Compound, Symmetry, Theory, Softest optical mode frequency at q = 0 (negative if unstable) [cm^-1]
PS₂, "C2/m, #12", rVV10, -194.9